Crystal, Space group, Case, Method, Result
Th-Pt compound Th₃Pt₄, I-43d, -, r2SCAN meta-GGA, mean atomic volume 23.6 A^3/atom
mercury palladium telluride (HgPd₂Te₃), P-3m1, -, r2SCAN+rVV10, density ρ 9.00 g/cm^3; energy above the lowest-energy combination of other phases -31 meV per atom; E_coh 3.20 eV per atom; DOS at EF 0.22 per eV per atom
Ca₃GeTe₄, R3m, -, r2SCAN+rVV10, average electron effective mass 0.33 m_0
sodium beryllium fluoride (NaBe₂F₅), P321, -, r2SCAN+rVV10, mean atomic volume 10.4 A^3/atom
Yb-Mg-Cu compound YbMgCu₄, F-43m, -, r2SCAN meta-GGA, mean atomic volume 15.2 A^3/atom
Mo-Mn-Rh compound MoMnRh₂, Pmma, -, r2SCAN meta-GGA, density ρ 10.46 g/cm^3; energy above the lowest-energy combination of other phases 17 meV per atom; E_coh 5.22 eV per atom; DOS at EF 0.63 per eV per atom
johachidolite CaAlB₃O₇, -, gap: G0W0, the Bethe-Salpeter equation (on r2SCAN's bands), "lowest singlet exciton binding energy from the Bethe–Salpeter equation 0.889 eV; energy of the first bright exciton relative to the lowest singlet exciton 179 meV; E(first non-dark singlet) − E(S1) 0.000 meV; total oscillator strength per unit volume of the lowest-energy bright exciton 0.26 per nm³; oscillator strength f of the lowest-energy bright exciton, maximized over light polarization 0.8 per nm³; singlet–triplet exchange splitting of the lowest exciton 40.4 meV"
CaGeN₂, Pna2₁, -, DFT (PBEsol), density ρ 4.34 g/cm^3